At the r2SCAN level, AcRuSi [P4/nmm, no. 129] (remark: the magnetic order is undecided) shows a net magnetic moment μ of 0.0 μB per atom.
At the r2SCAN+rVV10 level, CaHg2TiF6 [Fm-3m, no. 225] shows a net magnetic moment μ of 0.0 μB per atom.
According to r2SCAN, Lu3ScBi4 [Pm-3m, no. 221] has a net magnetic moment μ of 0.0 μB per atom.
At the r2SCAN+D4 level, Br2Cl [C2] shows a net magnetic moment μ of 0.0 μB per atom.
At the r2SCAN level, Li5NpO6 [C2/m] shows a net magnetic moment μ of 0.0 μB per atom.
At the r2SCAN level, Al3PS3 [Pm, no. 6] shows a net magnetic moment μ of 0.0 μB per atom.
According to r2SCAN+rVV10, CsICl2 [Pnma, no. 62] has a net magnetic moment μ of 0.0 μB per atom.
According to r2SCAN+rVV10, BaSeCl6 [R-3m, no. 166] has a net magnetic moment μ of 0.0 μB per atom.